formula	symmetry	system	functional	strain perpendicular to the (110) plane [%]
tetragonal RuNiSi4	P4/mmm, no. 123	+3% biaxial strain in the (110) plane	DFT (PBE)	-3.761
tetragonal HfNb2N3	I4/mmm, no. 139	+1.5% biaxial strain in the (110) plane	r2SCAN meta-GGA	-0.563
NiCu3Al4	P4/mmm	-0.75% biaxial strain in the (110) plane	DFT (PBEsol)	0.549
tetragonal Sc3V3Tl2C2	P-4m2, no. 115	-1% biaxial strain in the (110) plane	DFT (PBE)	0.673
tetragonal In2AlAs3	I-4m2, no. 119	-2.4% biaxial strain in the (110) plane	DFT (PBE)	2.385
tetragonal GdLaAg4Sn4	P4mm, no. 99	+2% biaxial strain in the (110) plane	DFT (PBEsol)	-1.696
Sr2FeNbO6	P4/mmm	+1.5% biaxial strain in the (110) plane	r2SCAN meta-GGA	-1.036
LaIrSi3	I4mm	-0.75% biaxial strain in the (110) plane	r2SCAN meta-GGA	0.636
tetragonal La4MnFe3Si4	P-4m2, no. 115	+1.5% biaxial strain in the (110) plane	DFT (PBEsol)	-0.558
tetragonal LaRhGe3	I4mm, no. 107	-1.5% biaxial strain in the (110) plane	r2SCAN meta-GGA	1.337
tetragonal perovskite BaTiO3	-	+1.2% biaxial strain in the (110) plane	DFT (PBE)	-0.565
tetragonal ordered CdS0.5Te0.5	P-4m2, no. 115	+1.5% biaxial strain in the (110) plane	DFT (PBE)	-2.022
ThCr2Si2-type LaCo2P2	-	+2% biaxial strain in the (110) plane	DFT (PBEsol)	-1.530
tetragonal MnFe3	P4/mmm, no. 123	-1% biaxial strain in the (110) plane	DFT (PBE)	1.307
tetragonal LaYSc2O6	I-42m, no. 121	+0.5% biaxial strain in the (110) plane	DFT (PBEsol)	-0.406
tetragonal NaLaTi2O6	P4/mmm, no. 123	+2% biaxial strain in the (110) plane	r2SCAN meta-GGA	-1.445